At the DFT-PBEsol level, the (110) surface of zinc-blende BePo in F-43m (12.3 Å film) shows a computed VBM–CBM gap of 1.2 eV. According to hybrid DFT (HSE06), Ag2V3S6Te in P-62m has a computed VBM–CBM gap of 0.0 eV. According to DFT-PBEsol, the (11-20) surface of KTiS2 in R3m (3.5 Å film) (remark: doubtful: the cell's symmetry or starting geometry may have kept it from a lower structure) has a DOS near EF (about ±0.2 eV) of 1.216 states/eV per atom. At the SevenNet-0 (machine-learned potential) level, S on the O site (site 2 of 6) in Ca4LaB3O10 in Cm (1 in 20) shows a substitution energy of 3.7 eV. At the sX-LDA level, the (11-20) surface of FrLuS2 in R-3m (7.9 Å film) shows a computed VBM–CBM gap of 2.6 eV. At the DFT (r2SCAN) level, a neutral As self-interstitial in TaNb2AsP2 in Imm2 (48-atom cell, from the pure elements) shows a defect formation energy of 4.5 eV. At the DFT (r2SCAN) level, a (101) film of BaCaAsF (about 8 Å thick (on the ordered crystal's own axes), with Cd for the outermost Ca) shows a computed minimum vertical band gap of 1.664 eV. According to r2SCAN+SOC, a (110)-oriented Ir2Sn3 surface in C2/c (10.3 Å film) (remark: doubtful: it includes the strain energy of another functional's geometry) has a specific surface energy of 1.3 J/m². At the DFT-PBEsol level, a neutral missing Pd atom (site 2 of 5) in MgPd14In in P4/mmm (32-atom cell, from the pure elements) shows a defect formation energy of 1.4 eV. According to PBEsol+SOC, a neutral Rb self-interstitial in Rb2LiVO4 in Cmc21 (32-atom cell) has a net spin magnetisation per cell of 1 μB, a largest local magnetic moment (spin contribution) of 0.636 μB and a max. abs. orbital moment on a single atom of 0.026 μB. According to DFT-PBEsol, In2Al3P4As in Imm2 has a hole effective mass mh* harmonically averaged over directions of 0.388 m_e. At the r2SCAN+rVV10 level, Si on the As site in Y8ZnAs3Te4 in R-3m (1 in 6) shows a substitution energy of 1.8 eV. According to DFT (r2SCAN), a neutral missing Ga atom (next to 1 N) in Ga3N2P in P3m1 (24-atom cell) has a DOS near EF (about ±0.4 eV) of 0.176 states/eV per atom. According to hybrid DFT (HSE06), Hf6PtP2 in P-62m (remark: doubtful: it includes the strain energy of another functional's geometry) has an E_form of -0.9 eV per atom. At the hybrid DFT (HSE06) level, a neutral missing Cu atom in Mg5CuZn4 in P4/mmm (40-atom cell) shows a DOS near EF (about ±0.4 eV) of 0.255 states/eV per atom. At the HISS level, a (11-20)-oriented Mo3Ru2Ni surface in P-6m2 (8.2 Å film) shows a computed VBM–CBM gap of 0.0 eV.